hydroxylated α-cristobalite SiO2(101) (single silanols, 4.9 OH/nm²), band of the O-H stretch of hydrogen-bonded OH bonded to La and Si (the higher in wavenumber of 2 such; one mode per cell) at the reacting site before the step La-O-H* + Hf(NMe2)4 → La-O-Hf(NMe2)3* + HNMe2 (earlier: LaCp3 binds at O-H and loses Cp as CpH, then H2O replaces the grafted group's Cp with OH, releasing CpH (twice)), slab model with a cell area of 1.6 nm²
functional: r²SCAN+rVV10
remark: not checked against measurements; other bonds also changed, which the equation doesn't show
out-of-plane IR intensity per cell: 380 km/mol

(NH2 + H)/Si(100)-(2×1) with one pair on every dimer and all pairs oriented alike along the row, band of the scissor of NH2 bonded to Si (2 modes per cell) at the reacting site before the step N-H* + Hf(NEtMe)4 → N-Hf(NEtMe)3* + HNEtMe, slab model with a cell area of 1.2 nm²
functional: r²SCAN+rVV10
remark: not checked against measurements
out-of-plane IR intensity per cell: 20 km/mol

OH-terminated amorphous InGaZnO4 (6.9 OH nm⁻²), band of the Ga-O stretch of OH bonded to Ga and Mo (one mode per cell) at the reacting site after the step O-H* + MoO2Cl2 → O-MoO2Cl* + HCl, slab model with a cell area of 1.2 nm²
functional: PBEsol
remark: not checked against measurements; one small patch, and a learned potential made the glass; the product may have lower forms
out-of-plane IR intensity per cell: 14 km/mol

β-Si3N4(0001) with 6.0 NH2 and 6.0 NH per nm², band of the Si-N stretch of NH2 bonded to Si (2 modes per cell) at the reacting site before the step N-HfCl(NH2)2* + NH3 → N-Hf(NH2)3* + HCl (earlier: HfCl4 binds at N-H and loses Cl as HCl, then NH3 replaces the grafted group's Cl with NH2, releasing HCl (twice)), 1.5 nm² cell
functional: PBEsol
remark: not checked against measurements; less sure, as it couples to atoms that were held; rough, from few k-points
IR intensity per cell summed over both in-plane directions: 71 km/mol